According to BEEF-vdW on rev-vdW-DF2 geometries, an ordered monolayer of the phosphonic acid C6H7O3P (R-PO(OH)2 → RPO3H* + ½ H2, R = phenyl) on adsorbate-free Ta(110) surface (remark: this kind of calculation missed its lab check; at one density or more, a proton has passed between the heads, so the equation gives their average form; at one density or more, a ring has leant over, and binds through its carbons) has a packing density with the lowest energy per molecule (out of 3.72, 4.35 and 5.21) of 3.72 molecules/nm².
At the r²SCAN+rVV10 on rev-vdW-DF2 geometries level, an ordered monolayer of C6H6O (R-OH → RO* + H*, R = phenyl, H* on a surface anion) on bare (101) surface of anatase TiO<sub>2</sub> (remark: this kind of calculation missed its lab check) shows a packing density with the lowest energy per molecule (out of 2.58, 3.45 and 5.17) of 3.45 molecules/nm².
At the BEEF-vdW on rev-vdW-DF2 geometries level, an ordered monolayer of the thiol C12H26S (R-SH → RS* + H*, R = dodecyl, H* on a surface anion) on bare β-Ga2O3(010) (remark: this kind of calculation missed its lab check; at one density or more, includes a rearrangement of the surface) shows a packing density with the lowest energy per molecule (out of 1.46, 2.91 and 4.37) of 1.46 molecules/nm².
At the r²SCAN+rVV10 on rev-vdW-DF2 geometries level, an ordered monolayer of the phosphonic acid C10H6F17O3P (R-PO(OH)2 → RPO3H* + H*, R = 1H,1H,2H,2H-perfluorodecyl, H* on a surface anion) on unpassivated (0001) face of hexagonal La<sub>2</sub>O<sub>3</sub> (remark: this kind of calculation missed its lab check; at one density or more, protons moved, so the layer isn't quite the equation's product; at one density or more, includes a rearrangement of the surface) shows a packing density with the lowest energy per molecule (out of 2.49, 2.99 and 3.74) of 2.99 molecules/nm².
At the BEEF-vdW on rev-vdW-DF2 geometries level, an ordered monolayer of the thiol C12H26S (R-SH → RS* + H*, R = dodecyl, H* on a surface anion) on clean α-Al<sub>2</sub>O<sub>3</sub>(1-102) surface (remark: this kind of calculation missed its lab check) shows a packing density with the lowest energy per molecule (out of 2.74 and 4.11) of 2.74 molecules/nm².
At the rev-vdW-DF2 level, an ordered monolayer of the aminosilane C10H12F5NSi (O-H* + R-SiMe2(NMe2) → O-SiMe2R* + HNMe2, R = pentafluorophenyl) on OH-terminated α-quartz SiO<sub>2</sub>(0001) with 9.7 geminal OH groups per nm² (remark: this kind of calculation missed its lab check; at one density or more, includes a rearrangement of the surface) shows a packing density with the lowest energy per molecule (out of 1.95, 2.44 and 3.25) of 1.95 molecules/nm².
According to optB88-vdW on rev-vdW-DF2 geometries, an ordered monolayer of the phosphonic acid C7H9O3P (R-PO(OH)2 → RPO3H* + H*, R = benzyl, H* on a surface anion) on clean GaN(10-10) surface (remark: this kind of calculation missed its lab check; at one density or more, protons moved, so the layer isn't quite the equation's product) has a packing density with the lowest energy per molecule (out of 2.43, 3.04 and 4.06) of 2.43 molecules/nm².
At the optB88-vdW on rev-vdW-DF2 geometries level, an ordered monolayer of the thiol C11H24OS (R-SH → RS* + ½ H2, R = 11-hydroxyundecyl) on adsorbate-free Au(111) surface (remark: this kind of calculation missed its lab check; without the metal adatoms that real thiolates bind; without the herringbone reconstruction) shows a packing density with the lowest energy per molecule (out of 3.92, 4.58 and 5.49) of 4.58 molecules/nm².
According to optB88-vdW on rev-vdW-DF2 geometries, an ordered monolayer of the thiol C6H6S (R-SH → RS* + ½ H2, R = phenyl) on clean TiC(100) surface (remark: this kind of calculation missed its lab check) has a packing density with the lowest energy per molecule (out of 3.06, 3.57 and 4.29) of 3.06 molecules/nm².
According to BEEF-vdW on rev-vdW-DF2 geometries, an ordered monolayer of the phosphonic acid C8H19O3P (R-PO(OH)2 → RPO3H* + H*, R = octyl, H* on a surface anion) on clean monoclinic ZrO<sub>2</sub>(001) (remark: this kind of calculation missed its lab check; at one density or more, protons moved, so the layer isn't quite the equation's product; at one density or more, includes a rearrangement of the surface) has a packing density with the lowest energy per molecule (out of 2.48 and 3.73) of 2.48 molecules/nm².
At the BEEF-vdW on rev-vdW-DF2 geometries level, an ordered monolayer of the sulfonic acid C8H18O3S (R-SO3H → RSO3* + H*, R = octyl, H* on a surface anion) on pristine (110) surface of rutile GeO<sub>2</sub> (remark: this kind of calculation missed its lab check; sensitive to the slab's thickness; at one density or more, not every molecule is bonded to the surface) shows a packing density with the lowest energy per molecule (out of 2.8, 3.74 and 4.2) of 2.80 molecules/nm².
According to optB88-vdW on rev-vdW-DF2 geometries, an ordered monolayer of the alkyne C14H26 (R-C≡CH → RCC* + ½ H2, R = dodecyl) on adsorbate-free Rh(111) surface (remark: this kind of calculation missed its lab check) has a packing density with the lowest energy per molecule (out of 4.02, 4.6 and 5.36) of 4.02 molecules/nm².
At the BEEF-vdW on rev-vdW-DF2 geometries level, an ordered monolayer of the phosphonic acid C10H6F17O3P (R-PO(OH)2 → RPO3H* + H*, R = 1H,1H,2H,2H-perfluorodecyl, H* on a surface anion) on clean AlN(10-10) surface (remark: this kind of calculation missed its lab check; at one density or more, protons moved, so the layer isn't quite the equation's product) shows a packing density with the lowest energy per molecule (out of 2.16, 2.59 and 3.24) of 3.24 molecules/nm².
According to BEEF-vdW on rev-vdW-DF2 geometries, an ordered monolayer of the phosphonic acid C6H7O3P (R-PO(OH)2 → RPO3H* + ½ H2, R = phenyl) on adsorbate-free Al(111) surface (remark: this kind of calculation missed its lab check) has a packing density with the lowest energy per molecule (out of 3.63, 4.15 and 4.84) of 3.63 molecules/nm².
According to rev-vdW-DF2, an ordered monolayer of the phosphonic acid C11H25O3P (R-PO(OH)2 → RPO3H* + ½ H2, R = undecyl) on adsorbate-free Ni(111) surface (remark: this kind of calculation missed its lab check) has a packing density with the lowest energy per molecule (out of 3.21, 3.85 and 4.81) of 4.81 molecules/nm².